Computed values

the reaction CH2CHCH* → C2H2* + CH2* on Si-terminated NiSi2(111)
functional: r2SCAN+rVV10//rev-vdW-DF2
remark: not checked against measurements
reaction energy (each species adsorbed separately): 0.99 eV

reaction iPr-amd* → CH3CH(CH3)NC(CH3)NC(CH3)CH3* + H* on Al/Ni-terminated NiAl(110), iPr-amd: N,N'-diisopropylacetamidinate
functional: optB88-vdW//rev-vdW-DF2
remark: not checked against measurements
reaction energy (each species adsorbed separately): 0.64 eV

reaction Al(MeCp)I* → AlI* + (MeCp)* on Al/Sc-terminated Al3Sc(111)
functional: optB88-vdW//rev-vdW-DF2
remark: this method puts whole depositions too far uphill; an adsorbate has partly split
reaction energy (each species adsorbed separately): -0.42 eV

NbF4(ads) → NbF3(ads) + F(ads) on Si-terminated NbSi2(10-12)
functional: optB88-vdW//rev-vdW-DF2
remark: this method puts whole depositions too far uphill; the surface itself rearranges
reaction energy (each species adsorbed separately): -0.20 eV